Computed values

Formula & Space group & Case & Functional & Remark & Isotropic hyperfine coupling constant a$_{iso}$ for ¹¹⁵In [MHz] & Anisotropic ¹¹⁵In hyperfine interaction constant b (A∥ = a + 2b) [MHz] \\
\hline
β-Ga$_{2}$O$_{3}$ & - & Mg–In defect pair (Mg$_\text{Ga}$–In$_\text{Ga}$), charge 0, spin 1/2, on the Ga site with 6 O at a mean 2.00 Å and the Ga site with 6 O at a mean 2.00 Å, about C1 symmetry, nucleus: In with 6 O at 2.08 to 2.20 Å, part of the defect, 4.8 Å from the atom with the most spin & PBEsol on HSE06 geometries & the isotropic part lacks core polarization & -13.0 & 0.68 \\
zinc blende InP & F-43m, #216 & antisite In on the P sublattice (In$_\text{P}$), charge 0, spin 1, about C3v symmetry, nucleus: In with 4 P at 2.55 to 2.56 Å, 6.48 Å from the atom with the most spin, mean of 6 alike & DD-PBE0 on HSE06 geometries & the isotropic part lacks core polarization & 28.0 & 3.77 \\
bixbyite In$_{2}$O$_{3}$ & Ia-3, #206 & N–Mg defect pair (N$_\text{O}$–Mg$_\text{In}$), charge +2, spin 1, on the In site with 6 O at a mean 2.19 Å, about C1 symmetry, nucleus: In with 5 O at 2.07 to 2.19 Å, 3.07 Å from the atom with the most spin & HSE06 hybrid DFT & the isotropic part lacks core polarization & -9.76 & 0.58 \\
diamond cubic Si & Fd-3m & In on Si's site next to interstitial Cr, charge 0, spin 5/2, about C3v symmetry, nucleus: In with 4 Si at 2.45 to 2.60 Å and 1 Cr at 2.64 Å, part of the defect, 2.64 Å from the atom with the most spin & DD-PBE0 on HSE06 geometries & rough, as it's sensitive to the k-mesh; the isotropic part lacks core polarization & -16.4 & -3.37 \\